Calculated properties

[GGA-PBEsol] Ta2MoRh9 (#123), neutral vacant Mo site, calculated in a cell of 48 atoms: density of states N(E) averaged over approximately EF ± 0.4 eV = 0.684 states/eV per atom
[PET-OMAD-S (machine-learned potential)] YRhGa (Pnma): formation enthalpy = -0.90 eV/atom
[PET-OMAD-S (machine-learned potential)] Rb2MgClBr3 (#71): atomic volume = 31.7 Å³/atom
[r²SCAN] MgCd3Te4 (#38), Bi incorporated on the Cd sublattice (site 1 of 2), x_Bi = 16.7%: M_tot per cell = 0.938 Bohr magnetons, maximum atom-resolved spin moment = 0.356 Bohr magnetons